Simulation summary

With transition-state theory on r2SCAN+rVV10, we obtain for the reaction O-[C4H12NSi]* + Hf(NMe2)4 → O-Hf(NMe2)3* + [C4H12NSi]NMe2 (Hf(NMe2)4 = tetrakis(dimethylamido)hafnium) at a full inhibitor layer of bis(dimethylamino)dimethylsilane (bound by SiMe2(NMe2)2 + H* → SiC4H12N* + C2H7N; 2.1 per nm²) on amorphous SiO₂ with 4.1×10¹⁴ OH/cm² (surface cell area 1.45 nm², p = 10 Pa) (remark: not checked against measurements; one patch of a glass that a learned potential made; the slab has a lower form; with estimated vibrations) a log10(A / s⁻¹) for the reaction from the adsorbed state at 250 °C of 11.2 and a log10 of the surface reaction rate constant relative to the adsorbed state, k in s⁻¹, T = 250 °C of -7.2.
With PBE0-D3(BJ), we obtain for the gas-phase reaction Cu(NMe2) → Cu + NMe2 (remark: not checked against measurements) a bond dissociation enthalpy (BDE) at 298 K of 168.9 kJ/mol and a ΔS_rxn at 298 K and 1 bar of 131 J/(mol K).
Calculations on a free-standing cubic (P-43m) ZrO₂(111) slab with 5 cation layers (O → NH substitution, 2 per 45 Å² on each side) with r2SCAN on r2SCAN+rVV10 geometries (remark: not checked against measurements; the film left that phase as it relaxed, and what it became depends on the search; the bare film was held to its symmetry) yield a reaction energy ΔE per replacement of O with NH on the pristine film, consuming NH₃ and releasing H₂O (negative if favourable) of 0.982 eV.
Calculations on gaseous Ga(OH)3 (name: trihydroxogallium) with B2GP-PLYP-D3(BJ)//ωB97X-D3(BJ) (remark: not checked against measurements) yield an IE_v of 11.71 eV, an IE_ad of 10.98 eV, an electron affinity (adiabatic) of 0.52 eV and a vertical detachment energy of the anion of 1.93 eV.
Calculations on gaseous InH3(NMe3) (name: trihydrido(trimethylamine)indium) with PBE0-D3(BJ)//ωB97X-D3(BJ) (remark: not checked against measurements) yield an IE_v of 9.25 eV and an ionization energy (adiabatic, cation in loosely held pieces) of 8.36 eV.
Calculations on the gas-phase dissociative ionization e⁻ + Hmmp → CH3OCH2C(CH3)2⁺ + OH + 2 e⁻ (parent molecule: 1-methoxy-2-methyl-2-propanol) with r2SCAN-D4//ωB97X-D3(BJ) yield a thermodynamic threshold (T = 0 K) of 10.44 eV.
With RPBE ΔSCF on r2SCAN+rVV10 geometries, we obtain for a surface Mo atom (bonded to O and 10 Mo, and to N of the adsorbate; 1.1 Å below the adsorbate-free surface's top heavy atom; one of 2 alike) beside intact adsorbed N2H4 on p(2×1)-O/Mo(110) (0.5 ML, threefold hollow) (surface coverage 0.89 nm⁻²) an EB(Mo 3d5/2) (EF = 0, calibrated to one experimental line) of 227.99 eV and a binding energy offset of the molybdenum 3d5/2 photoemission peak from the substrate's own peak of 0.10 eV.
Calculations on interstitial B in alpha-AlF3 [R-3c] with DD-RSH-CAM (remark: a lower state may be missing; the host's gap may be too wide; this method missed its lab check) yield a (+/3+) level relative to the valence band maximum of 8.64 eV, a (+/3+) level's depth below the conduction band minimum of 6.88 eV, a (0/+) level relative to the valence band maximum of 9.60 eV, a (0/+) level's depth below the conduction band minimum of 5.92 eV, a (-/0) level relative to the valence band maximum of 11.54 eV and a (-/0) level's depth below the conduction band minimum of 3.98 eV.
With PBEsol ΔSCF on r2SCAN+rVV10 geometries, we obtain for a surface O atom (bonded to 3 Hf, and to Hf of the adsorbate; 0.4 Å below the adsorbate-free surface's top heavy atom) beside intact adsorbed Hf(NEtMe)4 on clean monoclinic HfO₂(-111) surface (surface coverage 0.76 nm⁻²) (remark: its lab check passed, but had no case like this) an O 1s binding energy (referenced to the vacuum level of the adsorbate-free surface, calibrated to one measured line) of 535.40 eV and a binding energy offset of the oxygen 1s photoemission peak from the substrate's own peak of -0.25 eV.
Calculations on C₂H₂ adsorbed on the Si-terminated TiSi(210) surface (b < c < a) with optB88-vdW//rev-vdW-DF2 (remark: the same calculation in rev-vdW-DF2 missed its lab check on binding energies) yield an adsorption Gibbs free energy ΔG_ads(T, p) at T = 200 °C and p = 10 Pa, harmonic approximation of -1.18 eV, an adsorption Gibbs free energy ΔG_ads(T, p) at T = 300 °C and p = 10 Pa, harmonic approximation of -0.92 eV and an adsorption Gibbs free energy ΔG_ads(T, p) at T = 400 °C and p = 10 Pa, harmonic approximation of -0.66 eV.
Calculations on the model's only Ta atom bonded to five N in the electrode in a stack of amorphous HfO₂ film with TaN(001) top and bottom electrodes and 4.8 × 10¹⁴ cm⁻² of extra oxygen with PBEsol on r2SCAN geometries (remark: atoms' shifts narrowly missed their lab check; one small model of the interface; the stack has a lower, rebuilt form) yield an initial-state Ta 4f core-level shift relative to the average line inside the electrode of -0.33 eV.
Calculations on Cu diffusing interstitially in titanium diboride [P6/mmm] with PBEsol on r2SCAN geometries (remark: not checked against measurements) yield a barrier to migration parallel to the (001) plane of 1.04 eV, a migration barrier in all three dimensions of 1.72 eV, a relative energy of the true interstitial configuration, referenced to the most stable configuration with the atom on a host site of 0.61 eV and a migration barrier for purely interstitial diffusion, without occupying a host lattice site of 0.43 eV.
With transition-state theory on PBEsol with r2SCAN+rVV10's prefactor, we obtain for the Ru monomer on Ta(110) with a quarter of the first-layer atoms replaced by Ag (remark: not checked against measurements; the added element's arrangement is assumed) a Γ_hop per path in the easiest direction at 25 °C of 1.7e-13 s⁻¹, a Γ_hop per path in the easiest direction at 100 °C of 1.9e-08 s⁻¹, a Γ_hop per path in the easiest direction at 250 °C of 0.012 s⁻¹ and a Γ_hop per path in the easiest direction at 400 °C of 18 s⁻¹.
With HSE06 ΔSCF on r2SCAN+rVV10 geometries, we obtain for an F atom (bonded to C; F-C 1.33 Å; one of 3 alike) of intact adsorbed hexafluoroacetylacetone (enol) on bare amorphous InGaZnO4 (coverage 0.86 per nm²) (remark: its lab check passed, but had no case like this; one small patch, and a learned potential made the glass; at best metastable, as a reacted form is lower; a bond of the surface opens) a F 1s binding energy (referenced to the vacuum level of the adsorbate-free surface, calibrated to one measured line) of 694.23 eV.
With r2SCAN meta-GGA, we obtain for an O atom (bonded to 3 In and 1 Zn; 3.83 Å from the defect) at interstitial H (charge -1; as H on metal; nearest metals Zn at 1.7 Å, In at 1.8 Å, Zn at 2.6 Å, Zn at 3.1 Å and Ga at 3.2 Å) in amorphous indium gallium zinc oxide with an atomic ratio of In:Ga:Zn = 5:1:3 (remark: not checked against measurements; a learned potential made the glass; usually not the lowest form at this charge; without the cell's charged background, about 0.2 eV higher per unit of positive charge; with the core hole its sign may differ) an initial-state contribution to the O 1s binding energy shift from the average over O atoms in the defect-free film of 0.34 eV and a defect-induced initial-state shift in the O 1s binding energy of the same atom of 0.12 eV.
Calculations on the [MoCl(OH)₂(H₂O)₃] species in an aqueous medium (octahedral structure, 2S + 1 = 4) with B3LYP-D4/C-PCM with no outer waters yield an interatomic distance between bonded molybdenum and chlorine atoms of 2.450 Å, a Mo–OOH distance of 2.032 Å, a shortest Mo–O(water) distance of 2.230 Å and a max. molybdenum–water bond length r(Mo–Ow) of 2.257 Å.
With r2SCAN+rVV10, we obtain for MoO2Cl2 adsorbed on a full inhibitor layer of butylphosphonic acid (bound by BuPO3H2 + OH* → PC4H10O3* + H2O; 4.7 per nm²) on amorphous Ta₂O₅ with 4.7×10¹⁴ OH/cm² (lateral cell area: 1.27 nm²) (remark: one patch of a glass that a learned potential made; the slab has a lower form) a d_min(Cl_molecule–H_inhibitor) of 2.76 Å, a Δz of the precursor's Mo from the undisturbed layer's top heavy atom, positive above it of 0.1 Å and a sum of the Bader net atomic charges over the adsorbed molecule of 0.00 e.
Calculations on the reaction 2 MoOCl4(g) + 7 SiH2I2(g) → MoSi2(s) + MoO2Cl2(g) + 3/2 SiCl4(g) + 7/2 SiI4(g) + 7 H2(g) with ωB97M(2) with measured sublimation enthalpies and rev-vdW-DF2's formation energy of the solid (remark: the same calculation in ωB97M-V missed its lab check) yield a ΔHr at 298 K of -7.04 eV.
With r2SCAN meta-GGA, we obtain for the (211) magnesium oxide surface [Fm-3m] (15.4 Å thick slab, stepped cut, 5.93 × 7.27 Å surface cell, topmost Mg atom) a net Bader charge of 1.63 e and a closest Mg-O contact of 1.895 Å.
Calculations on the reaction iPrOH → OiPr* + H* (by O-H scission; iPrOH = isopropanol) on bare copper(111) (lateral cell area: 0.88 nm²) with optB88-vdW//r2SCAN+rVV10 (remark: not checked against measurements) yield an energy change of reaction from isolated reactants to adsorbed products of -0.56 eV.
Calculations on the gas-phase electron–SbH₂Cl collision process yielding the SbHCl⁺ fragment ion, a neutral H atom and 2 free electrons with ωB97M-V//ωB97X-D3(BJ) (remark: not checked against measurements) yield a thermodynamic threshold (T = 0 K) of 11.14 eV.
Calculations on Hf in place of one Ru atom 4.2 Å below the Ru(0001) surface with BEEF-vdW on rescaled rev-vdW-DF2 geometries (remark: the same calculation in rev-vdW-DF2 missed its lab check on pure metals) yield a substitution energy of Hf for Ru relative to bulk Hf and bulk Ru of -0.61 eV.
Calculations on oxygen atom transfer between RuOF₄ and CO to give RuF₄ and CO₂ in the gas phase with ωB97X-D3(BJ) yield a Ru–O bond distance (reacting bond, first reactant) of 1.58 Å, a Mayer bond order of the reacting Ru-O bond in the first reactant of 1.95 and a net charge on the Ru atom in reactant 1 by Hirshfeld partitioning of 1.00 e.
With r2SCAN+rVV10, we obtain for the reaction Ge2H6(g) → GeH3* + GeH3* (dissociative adsorption) at the two atoms of one dimer (bare Ge and bare Ge) on otherwise H-covered Si(001)-2×1 (2.36 nm² cell) a Ge-Ge distance at the transition state (a bond that the reaction forms, shorter of two) of 2.75 Å, a Ge-Ge distance at the transition state (a bond that the reaction forms, longer of two) of 3.40 Å, a d(Ge–Ge) at the TS (bond cleaved) of 2.68 Å and a lower bound on the imaginary mode frequency at the first-order saddle point of 91 1/cm.
Calculations on the gas-phase protolysis CoCp2 + HCOOH → Co(HCOO)Cp + CpH with ωB97M-V//ωB97X-D3(BJ) yield a Eckart tunneling factor at the highest transition state (100 °C, quartet path) of 2.3, a Eckart tunneling factor at the highest transition state (200 °C, quartet path) of 1.7, a Eckart tunneling factor at the highest transition state (300 °C, quartet path) of 1.4 and a Eckart tunneling factor at the highest transition state (400 °C, quartet path) of 1.3.
Calculations on the elementary step CHCHCHCHCHC* + * → CHCHCCHCHC* + H* on Co(0001) with r2SCAN+rVV10//rev-vdW-DF2 (remark: the same calculation in rev-vdW-DF2 missed its lab check; its magnetic state may differ from rev-vdW-DF2's) yield a forward barrier Ea,fwd, referenced to the adsorbed reactant of 0.75 eV.
Calculations on the etch step *AlF3 + *O + HF(g) + HF(g) → *AlF3-F + *O-H + HF(g) (HF splitting its H-F bond over AlF3 and O, with a second HF as the proton's relay) on fluorinated α-Al2O3(0001), with 15.3 bridging F per nm² (1.37 nm² cell) with r2SCAN+rVV10 (remark: not checked against measurements; a lower path may exist; a surface atom is also pulled from its site) yield an energy barrier from the adsorbed state of 3.54 eV, an energy of the TS referenced to the separated reactants of 2.96 eV and a backward barrier from the adsorbed product state of 3.06 eV.
With scalar-relativistic ωB97M-V, we obtain for an isolated pair of neutral As and Re atoms (lowest electronic state found, head-on collision, by centre-of-mass energy) (remark: not checked against measurements; lacks spin-orbit coupling, which matters here) a distance of closest approach r0 at E = 1 eV of 1.811 Å, a distance of closest approach r0 at E = 3 eV of 1.737 Å, a distance of closest approach r0 at E = 10 eV of 1.596 Å, a distance of closest approach r0 at E = 30 eV of 1.404 Å, a distance of closest approach r0 at E = 100 eV of 1.141 Å and a distance of closest approach r0 at E = 300 eV of 0.902 Å.
Calculations on an inhibitor layer of dichlorodimethylsilane (bound by SiMe2Cl2 + H* → SiC2H6Cl* + HCl) on a-Si₃N₄ with an areal density of 4.3 per nm² for NH₂ and 4.3 per nm² for NH (supercell area 1.16 nm², surface density 0.9 molecules per nm²) with r2SCAN+rVV10 (remark: one patch of a glass that a learned potential made; the slab has a lower form) yield a mean interatomic distance of the Si-N bonds to the surface of 1.68 Å, an average total Bader charge of the largest chemisorbed fragment of a molecule of 0.77 e and a dipole moment change per cell with respect to the uninhibited surface (positive end outward = positive) of -0.13 e Å.
Calculations on atomic H adsorbed on W(110), with half a layer of O in threefold hollows (2×1) (coverage 0.88 per nm²) with RPA@PBEsol//r2SCAN+rVV10 (remark: not checked against measurements) yield an energy of adsorption, negative when adsorption is favorable of -2.76 eV.
Calculations on gaseous CNMe (name: methyl isocyanide) with ωB97M-V//ωB97X-D3(BJ) yield an energy of the relaxed cation relative to the cation at the neutral geometry of -0.08 eV.
Calculations on the reaction thiophene → C4H4S* (with its ring open) on bare (100) face of TiN (lateral cell area: 1.16 nm²) with r2SCAN+rVV10 (remark: this method missed its lab check on barriers) yield a reaction barrier from the adsorbed state of 0.91 eV and a transition-state energy referenced to the reactants at infinite separation of -0.38 eV.